[r2SCAN+rVV10, without spin-orbit coupling, over all directions] Be3MgTe4 (Pmn2_1): electron band mass = 0.41 m0
[r2SCAN, without spin-orbit coupling, over all directions] LiCuBeAl2S5 (P21): electron band mass = 0.70 m0
[HSE06 with spin-orbit coupling where it matters, over all directions] tellurite (tellurium(IV) oxide), carriers: electrons: electron band mass = 0.51 m0
[DFT-r2SCAN] SnHfPb2O6 (R3): electron band mass = 0.39 m0
[r2SCAN+rVV10] Cd3Te2Se (Cc): electron band mass = 0.10 m0
[r2SCAN+rVV10] Cs2Rb3Na2Ag8V5O20 (I-42m): electron band mass = 1.54 m0
[r2SCAN+rVV10, without spin-orbit coupling, over all directions] SnAg2Te2S (Cmc2_1): electron band mass = 0.08 m0
[r2SCAN, without spin-orbit coupling, over all directions] dimagnesium tricarbide (C2/m): electron band mass = 0.36 m0
[HSE06 with spin-orbit coupling where it matters, over all directions] Bi2Ge2O7 (C2/m): electron band mass = 0.57 m0
[HSE06 with spin-orbit coupling where it matters, over all directions] Ruddlesden-Popper Sr2TiO4 (I4/mmm): electron band mass = 0.63 m0
[HSE06 with spin-orbit coupling where it matters, over all directions] Sn3Sc4O12 (P-1), carriers: electrons: electron band mass = 0.47 m0
[r2SCAN, without spin-orbit coupling, over all directions] AlSbSiO6 (P42nm): electron band mass = 0.43 m0
[DFT-r2SCAN] gallium oxide chloride (Pca2_1): electron band mass = 0.47 m0
[r2SCAN+rVV10] CaMg2Mn2C5N10 (P-1): electron band mass = 1.80 m0
[r2SCAN+rVV10] VGaI2Cl (Cmcm): electron band mass = 1.88 m0
[r2SCAN, without spin-orbit coupling, over all directions] Li2SiSe2S (Cmc21): electron band mass = 0.63 m0
[r2SCAN, over all directions] W18O53(O2) (P-1): electron band mass = 0.80 m0
[r2SCAN, over all directions] CaLi6Te4 (P4_2/nmc): electron band mass = 0.48 m0
[HSE06 with spin-orbit coupling where it matters, over all directions] AgNdO2 (R-3m) (remark: without spin-orbit coupling): electron band mass = 0.62 m0
[r2SCAN+rVV10] BaB2Se6 (Cmce): electron band mass = 1.17 m0
[r2SCAN+rVV10] Ag3InF6 (P-31c): electron band mass = 0.46 m0
[r2SCAN+rVV10, without spin-orbit coupling, over all directions] La3CuSiSe7 (P63): electron band mass = 0.85 m0
[r2SCAN+rVV10] Zn2SiO4 (I-42d): electron band mass = 0.36 m0
[r2SCAN, over all directions] NaDyO2 (R-3m): electron band mass = 0.45 m0
[DFT-r2SCAN] Ga2SiO5 (Pnnm): electron band mass = 0.37 m0
[r2SCAN+rVV10, without spin-orbit coupling, over all directions] HfGe2O6 (C2/c): electron band mass = 0.54 m0
[HSE06 with spin-orbit coupling where it matters, over all directions] Sr2BeSO6H2F2 (C2): electron band mass = 0.53 m0
[HSE06 with spin-orbit coupling where it matters, over all directions] Y2Si3O9 (P6_3/mcm): electron band mass = 0.58 m0
[HSE06 with spin-orbit coupling where it matters, over all directions] Ga2ZnMg2BaGe2O10F2 (C2), carriers: electrons: electron band mass = 0.41 m0
[r2SCAN+rVV10, without spin-orbit coupling, over all directions] AlIn2Mg3P3Se3 (Pmn2_1): electron band mass = 0.19 m0
[HSE06 with spin-orbit coupling where it matters, over all directions] Zr3LaN5 (Cmcm), carriers: electrons: electron band mass = 0.47 m0
[HSE06 with spin-orbit coupling where it matters, over all directions] CdMgCa3O5 (Cm): electron band mass = 0.39 m0